Simulation summary

Within PET-OMat-S (machine-learned potential), ordered Sn0.25Si0.25Ge0.5 (P3m1) (+1.5% uniaxial strain parallel to [1-100]) is found to have an atomic volume of 26.0 A^3/atom.

Within MACE-MPA-0 (machine-learned potential), CdMg2SO2 (Cm) is found to have a B_0 of 74 GPa.

Ca3AsIBr2 (P4/mmm) was studied in DFT (r2SCAN), where its conduction-band effective mass equals 0.37 m_0.

Within r2SCAN+SOC, the Mg-Pd-Ag compound Mg4PdAg (P4/mmm) is found to have a density of states within about 0.2 eV of the Fermi energy of 0.330 states/eV per atom.

ordered Sc0.25Ga0.25Al0.5N (P2/m) was studied in DFT-PBEsol, where its atomic volume equals 9.3 A^3/atom.

Within DFT (r2SCAN), the Sc-Ti-Ir compound Sc2Ti3Ir (R-3m) (remark: without LO-TO splitting) is found to have a highest-frequency Γ mode without LO–TO splitting of 273 cm^-1.

Sc3S2 (R-3m) (+4.5% shear strain between [11-20] and [0001]) was studied in DFT (LDA), where its computed band gap E_g equals 0.00 eV.

Within DFT (r2SCAN), MgCd2S2Se (I-4m2) (remark: without LO-TO splitting) is found to have a highest-frequency Γ mode without LO–TO splitting of 337 cm^-1.

Within DFT (r2SCAN), AgBS2 (I-42d) (-2% (001) biaxial strain) is found to have a strain energy per atom of 4.682 meV atom⁻¹ and a ⟨σ_∥⟩ (tension positive) of -2.326 GPa.

the Ti-Cr compound Ti5Cr (P4/mmm) was studied in PET-OMat-S (machine-learned potential), where its elastic tensor component C44 equals 7.58 GPa, its VRH Poisson's ratio equals 0.438, its polycrystalline longitudinal sound velocity equals 4.946 km/s, its shear sound speed (polycrystalline) equals 1.642 km/s and its θ_D^el equals 219.4 K.

Within DFT-PBEsol, BaAgBiTe3 (barium silver bismuth telluride) (P21/m) is found to have a lowest optical phonon frequency at Γ (imaginary shown as negative) of 23.84 cm^-1.

LuAl2Ga2N5 (lutetium aluminum gallium nitride) (R3m) was studied in DFT (LDA), where its atomic volume equals 11.7 A^3/atom.